First-principles data

crystal; symmetry; system; method; median vg of heat-carrying phonons along the direction of lowest κ [km s⁻¹]; median phonon lifetime (heat-carrying modes, minimum-κ direction) [ps]
Ag3C2O6; P-1; T = 300 K; r²SCAN+rVV10; 1.0; 4.0